crystal & space group & method & enthalpy of formation [eV per atom] & measured \\
\hline
Lu2Co3O7 & Pnnm & r2SCAN & -2.26 & - \\
LiI & Fm-3m & r2SCAN+rVV10 & -1.37 & formation enthalpy = -270.3 kJ/mol (cubic, 298 K) \\
orthorhombic Nb2AuC & Cmcm & r2SCAN & -0.51 & - \\
RhSn & P213 & r2SCAN & -0.46 & - \\